DFT results

formula	symmetry	theory	result
Co4ScYSi2B2	P4/mmm	PBEsol	electron-phonon-coupling-weighted log-average phonon energy 29.4 meV; λ⟨ω²⟩ 381 meV²
L12 scandium trialuminide	-	r2SCAN	electron-phonon-coupling-weighted log-average phonon energy 29.6 meV; electron–phonon coupling constant times mean square phonon energy in r2SCAN 206 meV²
PtGa	Pnma, #62	PBEsol	electron-phonon-coupling-weighted log-average phonon energy 9.7 meV; clean-limit London penetration depth 38 nm; intrinsic coherence length ξ$_{0}$ 3744 nm; λ⟨ω²⟩ 82 meV²
NbRu$_{2}$Zn	Fm$\bar{3}$m, #225	PBEsol	electron-phonon-coupling-weighted log-average phonon energy 17.7 meV; clean-limit London penetration depth 49 nm; intrinsic coherence length ξ$_{0}$ 355 nm; superconducting gap anisotropy on the Fermi surface 76 %; λ⟨ω²⟩ 187 meV²
LuAu$_{2}$	I4/mmm, #139	PBEsol	electron-phonon-coupling-weighted log-average phonon energy 9.6 meV; λ⟨ω²⟩ 22 meV²
YTe (yttrium monotelluride)	P6$_{3}$/mmc, #194	PBEsol	electron-phonon-coupling-weighted log-average phonon energy 10.3 meV; clean-limit London penetration depth 67 nm; intrinsic coherence length ξ$_{0}$ 1714 nm; λ⟨ω²⟩ 66 meV²
ZrHCl	R$\bar{3}$m, #166	r2SCAN	electron-phonon-coupling-weighted log-average phonon energy 13.1 meV; clean-limit London penetration depth (r2SCAN) 76 nm; clean-limit coherence length (r2SCAN) 137 nm; spread of SC gap Δ(k) over the FS, r2SCAN 63 %; electron–phonon coupling constant times mean square phonon energy in r2SCAN 319 meV²
PtCuBe$_{2}$	Fm$\bar{3}$m, #225	PBEsol	electron-phonon-coupling-weighted log-average phonon energy 16.4 meV; clean-limit London penetration depth 28 nm; intrinsic coherence length ξ$_{0}$ 852 nm; superconducting gap anisotropy on the Fermi surface 31 %; λ⟨ω²⟩ 415 meV²
RuRhAs$_{2}$	Pmn2$_{1}$, #31	PBEsol	electron-phonon-coupling-weighted log-average phonon energy 11.7 meV; clean-limit London penetration depth 78 nm; intrinsic coherence length ξ$_{0}$ 543 nm; superconducting gap anisotropy on the Fermi surface 81 %; λ⟨ω²⟩ 116 meV²
LaY	R$\bar{3}$m, #166	PBEsol	electron-phonon-coupling-weighted log-average phonon energy 7.8 meV; clean-limit London penetration depth 77 nm; intrinsic coherence length ξ$_{0}$ 38 nm; superconducting gap anisotropy on the Fermi surface 40 %; λ⟨ω²⟩ 79 meV²
cubic perovskite SrPdH$_{3}$	-	PBEsol	electron-phonon-coupling-weighted log-average phonon energy 67.1 meV; λ⟨ω²⟩ 2221 meV²
Sr2LaNi	Cmcm	PBEsol	electron-phonon-coupling-weighted log-average phonon energy 7.9 meV; clean-limit London penetration depth 91 nm; intrinsic coherence length ξ$_{0}$ 1583 nm; λ⟨ω²⟩ 38 meV²